With DFT (r2SCAN), we obtain for rhombohedral CsCoS₂ in R3m (on the lattice of CsIrS2) a mean distance to the closest neighbouring atom of 2.650 Å and an average nearest-neighbor distance at the 6-coordinate Co site of 2.410 Å.
Calculations on AlGaTl<sub>3</sub>Sb<sub>5</sub> in Imm2 (+0.8% isotropic strain within the (010) plane) with DFT (r2SCAN) yield a volume per atom of 34.2 Å³/atom.
With MS2, we obtain for Cd3Hg2S3Te2 in I-4m2 (remark: doubtful: the gap is so narrow that the bands may be crossed or inverted) a theoretical energy gap of 0.10 eV.
With revTPSS, we obtain for Y2Cr2Si3 in C2/m an electronic density of states near the Fermi level (within about 0.2 eV) of 0.664 states/eV per atom.
With optPBE-vdW, we obtain for InSnS in R-3m an electronic density of states near the Fermi level (within about 0.2 eV) of 0.155 states/eV per atom.
Calculations on Cr<sub>6</sub>V<sub>7</sub> in R-3m (+3% isotropic strain within the (0001) plane) with MACE-MPA-0 (machine-learned potential) yield a volume per atom of 13.2 Å³/atom.
Calculations on Pd<sub>2</sub>Se<sub>3</sub> in R-3m with hybrid DFT (HSE06) yield an electronic density of states near the Fermi level (within about 0.2 eV) of 0.457 states/eV per atom.
Calculations on Pd<sub>2</sub>Co<sub>7</sub>La<sub>3</sub> in R-3m with DFT (r2SCAN) yield a magnetic moment of 0.71 μB per atom.